Computed values

We ran r2SCAN on PbNbS2 (P63/mmc) and found that its calculated density is 6.87 g/cm^3, its energy above the convex hull of competing phases is -21 meV/atom, its E_coh per atom is 4.84 eV atom⁻¹ and its density of states at the Fermi energy is 0.30 per eV per atom. We ran r2SCAN on cristobalite-type BAsO4 (I-4) and found that its calculated density is 3.63 g/cm^3 and its energy above the convex hull of competing phases is -50 meV/atom. Experiment gives it a density of 3.642 g/cm³. When tetragonal Mg1 Se2 Zn1 (I-42d) is calculated with r2SCAN, the calculated density is 4.20 g/cm^3, the energy above the convex hull of competing phases is 14 meV/atom and the E_coh per atom is 3.21 eV atom⁻¹. We ran r2SCAN+U on KFeIO6 (P312) and found that its calculated density is 3.90 g/cm^3 and its energy above the convex hull of competing phases is 41 meV/atom. When monoclinic Bi2 O5 Si1 (C2/m) is calculated with r2SCAN, the calculated density is 8.10 g/cm^3 and the E_coh per atom is 4.87 eV atom⁻¹. We ran r2SCAN+rVV10 on trigonal Fe2 Mg1 O4 (P-3m1) and found that its calculated density is 4.30 g/cm^3 and its E_coh per atom is 5.31 eV atom⁻¹. In experiments on Fe2 Mg1 O4 (spinel, Fd-3m), the density is 4.52 g/cm³ (given as specific gravity). When LiNbO3-type MgSnO3 is calculated with PBE, the calculated density is 5.49 g/cm^3, the energy above the convex hull of competing phases is 7 meV/atom and the E_coh per atom is 4.86 eV atom⁻¹. When rhombohedral Bi1 Li5 S4 (R-3m) is calculated with r2SCAN+rVV10, the calculated density is 3.37 g/cm^3, the E_coh per atom is 3.51 eV atom⁻¹ and the density of states at the Fermi energy is 0.047 per eV per atom. When tetragonal Be1 Cu2 Si1 Te4 (I-42m) is calculated with r2SCAN+rVV10, the calculated density is 5.65 g/cm^3, the energy above the convex hull of competing phases is 31 meV/atom and the E_coh per atom is 3.54 eV atom⁻¹. We ran r2SCAN+rVV10 on rhombohedral Br1 Ca2 P1 (R-3m) and found that its calculated density is 2.97 g/cm^3, its energy above the convex hull of competing phases is -39 meV/atom and its E_coh per atom is 4.17 eV atom⁻¹. When hexagonal Ba4 O9 Ta2 (P6_3/mmc) is calculated with r2SCAN, the calculated density is 6.59 g/cm^3 and the E_coh per atom is 6.52 eV atom⁻¹. We ran r2SCAN on monoclinic Bi1 Br3 O3 Y2 (C2/m) and found that its calculated density is 5.57 g/cm^3, its energy above the convex hull of competing phases is 61 meV/atom and its E_coh per atom is 5.07 eV atom⁻¹.